First-principles data

Pt-Ga-Al compound Pt2Ga2Al (P-3m1), substitutional Si impurity at the Ga site (Si_Ga), 1 in every 18 substituted; r²SCAN; lattice constant a 4.249 Å; lattice constant c 5.160 Å; doped-site bond distance d_avg, averaged over the 11 nearest neighbours 2.784 Å; change in average atomic volume -0.180 %
lithium niobium oxide Li3NbO4 (P2/c); HSE06; lattice constant a 5.112 Å; cell parameter along the b axis 6.006 Å; lattice constant c 5.100 Å